{"compound": "Cu2ScInO4", "space_group": "P-3m1", "system": "substitutional Mg impurity at the Cu site, in the growth limit that most favours this defect", "method": "r2SCAN with HSE06 band edges", "remark": "further charges may be stable", "formation energy (E_F = E_g/2) [eV]": 2.00}
{"compound": "Mg2GaPN4", "space_group": "Pmn2_1", "system": "Mg vacancy, in the growth limit that most favours this defect", "method": "r2SCAN with HSE06 band edges", "formation energy (E_F = E_g/2) [eV]": 3.87}